First-principles data

According to r2SCAN, orthorhombic Nb<sub>3</sub>SnO<sub>8</sub> in Pmmm has an energy of formation of -2.51 eV per atom.

At the r2SCAN level, trigonal RbCs<sub>2</sub>H<sub>3</sub> in P-3m1 shows a bulk modulus of 14 GPa.

At the r2SCAN level, rhombohedral Ge<sub>3</sub>Ir<sub>2</sub>Te<sub>3</sub> in R-3 shows a net moment of 0.00 μB per atom.

According to r2SCAN+rVV10, CuPdCl4 in Pbam has an energy of formation of -0.72 eV per atom.

At the r2SCAN level, the (10-1) surface plane of monoclinic ZnCdSbAs in P2<sub>1</sub>/c (remark: perhaps lowered by a distortion) shows a surface energy of 0.45 J/m².

At the r2SCAN level, tetragonal AlPt<sub>2</sub> in I4/mmm shows a net moment of 0.00 μB per atom.

At the r2SCAN level, Ir4Ga5Al6 in R3 shows an energy of formation of -0.63 eV per atom.

According to Boltzmann equation in PET-MAD, on a structure that the potential relaxed and DFT didn't, monoclinic Co<sub>2</sub>CaO<sub>4</sub> in P2/m (temperature: 300) has a mean lattice thermal conductivity at 300 K by the Boltzmann equation in a learned potential of 22.16 W/(m K), a lattice thermal conductivity in its best direction at 300 K by the Boltzmann equation in a learned potential of 30.67 W/(m K), a lattice thermal conductivity in its worst direction at 300 K by the Boltzmann equation in a learned potential of 10.01 W/(m K), a ratio of the best direction's lattice thermal conductivity to the worst's at 300 K by the Boltzmann equation in a learned potential of 3.06, a mean lattice thermal conductivity with one isotope of each element at 300 K by the Boltzmann equation in a learned potential of 22.38 W/(m K) and a mean width of the phonons, as a share of their frequency, at 300 K by the Boltzmann equation in a learned potential of 0.90 %.

According to r2SCAN+rVV10, trigonal In<sub>3</sub>CdAsSe<sub>4</sub> in P3m1 has a density of 5.60 g/cm³, an energy above competing phases of 44 meV/atom, a cohesive energy of 3.16 eV/atom and a states at Fermi level of 0.02 per eV per atom.

At the r2SCAN level, the (103) surface plane of tetragonal Zn<sub>3</sub>Ca<sub>2</sub>Ba<sub>2</sub>As<sub>3</sub>F<sub>5</sub> in P4/nmm shows a surface energy of 0.63 J/m².

According to r2SCAN with independent particles and HSEsol's gap, AuSi2P3 in Cmc21 (gap: own, wavelength: 1310, thickness: 500) has a spread of the onset of absorption between polarisations of 0.05 eV, an absorption coefficient at 1310 nm of 0.00 per μm, a limiting solar efficiency of a film 500 nm thick of 21.5 % and an electronic permittivity by independent particles of 13.24.

According to r2SCAN+U, triclinic Cr<sub>5</sub>Ho<sub>13</sub>Sb<sub>6</sub>O<sub>42</sub> in P-1 has a bulk modulus of 188 GPa.

According to G0W0@r2SCAN, before the exciton, NaAsP2S6 in P1 has a computed band gap by G0W0, before the exciton of 2.96 eV.

According to r2SCAN, orthorhombic IrNi<sub>2</sub> in Cmcm has a bulk modulus of 255 GPa.

According to r2SCAN, the (10-11) surface of Pb2FeOsO6 in R3 (remark: may be polar) has a surface energy of 0.78 J/m².

According to r2SCAN, W2Si3O12 in P1 has a shear modulus of 41 GPa and a Young's modulus of 84 GPa.